Computed values

## β-Si3N4(0001) with 6.0 OH and 6.0 NH per nm², reaction O-H* + RuCpEt(CO)2 → O-Ru(C5H5)(CO)2* + C2H6 (RuCpEt(CO)2 = dicarbonyl(cyclopentadienyl)(ethyl)ruthenium), 1.50 nm² cell
r2SCAN+rVV10 results
remark: this method missed its lab check on barriers; the slab has a lower form
activation barrier (from the adsorbed state): 1.40 eV
transition-state energy (relative to the separated reactants): 0.66 eV

## Si2N2O (Cmc21), C on N's site, charge 0, spin 1/2, about C1 symmetry, nucleus: O with 2 Si at 1.62 Å, 2.76 Å from the atom with the most spin
r2SCAN on HSE06 geometries results
remark: in a test radical the isotropic part was over 25% off the all-electron value
isotropic ¹⁷O hyperfine coupling a: -20.5 MHz
axial ¹⁷O hyperfine coupling b (A∥ = a + 2b): -3.61 MHz

## A-type La2O3, N_O–H_i center, charge 0, at a 6-fold site of O, C3v symmetry
r2SCAN meta-GGA results
distance H···O (to the nearest acceptor that the defect's H faces): 2.553 Å
bond length N-H (at the defect): 1.021 Å
net spin moment: 0 μB

## free-standing (-111) slab of monoclinic (P21/c) ZrO2 with 5 cation layers, with 1 × (O replaced by 2 Cl) on each face per 44 Å² cell
LDA on r2SCAN+rVV10 geometries results
remark: not checked against measurements
surface energy (mean of both faces, relative to the crystal and free HCl and H2O at 0 K): 0.47 J/m2
energy relative to the bulk monoclinic (P21/c) phase and free HCl and H2O at 0 K: 130.0 meV per cation
energy change from the bare film (per O replaced by 2 Cl, taking up HCl and giving off H2O, negative if favorable): -2.284 eV
magnitude of the difference between its faces' vacuum levels: 0.00 eV